DFT results

[DFT (PBEsol)] rock-salt SrO with 1 Be for Sr in 16 formula units, stress-free (remark: not checked against measurements): total energy referenced to 0.937 NaCl-type SrO plus 0.063 wurtzite-type BeO = 117 meV per formula unit